According to PET-OMat-S (machine-learned potential), Al substituting for Ge (site 1 of 3) in La2Ni3MnGe4 [P-4m2] (1 in 16) has a substitution energy of 0.04 eV.
According to r2SCAN, Mn_Cu in TaCuAl₆ [P4/mmm] (1/4 substitution) has a substitution energy of -1.00 eV.
At the r2SCAN level, Cd substituting for Ag in AgCuAu2Sn2 [C2/m] (1 in 6) shows a substitution energy of 0.01 eV.
At the PBEsol level, Pb_Sb in RhSbSe [P2₁3] (1/16 substitution) shows a substitution energy of 1.22 eV.
At the r2SCAN+rVV10 level, Fe_Ga (site 1 of 4) in In₂Ga₄As₅Sb [Pm] (1/8 substitution) (remark: doubtful: it includes the strain energy of another functional's geometry) shows a substitution energy of 1.52 eV.
At the r2SCAN level, S_Sb in In₇As₅Sb₂ [C2/m] (1/4 substitution) shows a substitution energy of -1.63 eV.
According to PBEsol, Sb_Ge (site 2 of 3) in SnGe₃Si₁₀ [R3m] (1/9 substitution) has a substitution energy of 1.03 eV.
According to HSE06, Mn substituting for Si in NiSi [Pmmn] (1 in 16) (remark: doubtful: it relaxed to a cell whose proportions differ from the given one's by over 8%) has a substitution energy of 0.52 eV.
At the BEEF-vdW level, In_Pd in SrPdZnGe₂ [I4̄m2] (1/5 substitution) (remark: doubtful: it includes the strain energy of another functional's geometry) shows a substitution energy of 1.17 eV.
According to SevenNet-0 (machine-learned potential), Sc_Ti in TiMnPtAl [F4̄3m] (1/8 substitution) has a substitution energy of 0.14 eV.
According to HSE06, Br substituting for Se in Cs2NbSeCl5 [I4mm] (1 in 4) (remark: doubtful: it includes the strain energy of another functional's geometry) has a substitution energy of -0.96 eV.
According to r2SCAN+D3(BJ), Cd_Mg in MgTe [R3̄m] (1/14 substitution) has a substitution energy of 1.06 eV.
According to rev-vdW-DF2, Ag_Au in AuNiSb [F4̄3m] (1/8 substitution) (remark: doubtful: it includes the strain energy of another functional's geometry) has a substitution energy of 0.14 eV.
According to PBEsol, Hf substituting for Bi in Bi4Si3O12 [I-43d] (1 in 8) has a substitution energy of -3.25 eV.
At the PBEsol level, Te_Se in ordered Mg₀.₅Cd₀.₂₅Hg₀.₂₅Se [I4̄2m] (1/16 substitution) shows a substitution energy of 0.60 eV.
At the r2SCAN level, Al substituting for Ga in AgCd2GaSe4 [Pm] (1 in 4) shows a substitution energy of -0.76 eV.
According to r2SCAN+rVV10+SOC, Bi_As in a sheet of Ni₅AsTe₂ (1/4 substitution) has a substitution energy of 1.13 eV.
According to PET-MAD-S 1.6 (machine-learned potential), Pb_Ti (3-fold site) in ε-TiO (1/18 substitution) has a substitution energy of 4.90 eV.
According to HSE06, Ni_Al (site 1 of 3) in Ca₂Pt₃CuAl₄ [C222] (1/12 substitution) has a substitution energy of 1.62 eV.
According to r2SCAN, Si_P (site 4 of 4) in ordered In₀.₄Ga₀.₆P₀.₈Sb₀.₂ [Cm] (1/12 substitution) has a substitution energy of 1.16 eV.
At the WC level, Zn_Al (site 3 of 5) in ordered In₀.₁₂₅Ga₀.₂₅Al₀.₆₂₅P [Pm] (1/10 substitution) (remark: doubtful: it includes the strain energy of another functional's geometry) shows a substitution energy of 1.69 eV.
At the PBEsol level, Si_Al (next to 6 Al, 6 Cu and 2 Ni) in Ir₂NiCu₂Al₅ [Amm2] (1/20 substitution) shows a substitution energy of 0.84 eV.
At the MS0 level, Pb_Ga (site 2 of 2) in Ag₁₂Ga₃Sn [P4/mmm] (1/6 substitution) (remark: doubtful: it includes the strain energy of another functional's geometry) shows a substitution energy of 0.66 eV.
At the r2SCAN level, Ti_Sc in ScZn₂ [P6̄2m] (1/9 substitution) shows a substitution energy of 0.72 eV.